marcasite FeTe2 [Pnnm] / OFR2 / formation energy: -0.22 eV per atom [experiment: formation enthalpy -17.2 kcal/mol, or -0.249 eV/atom (298 K)]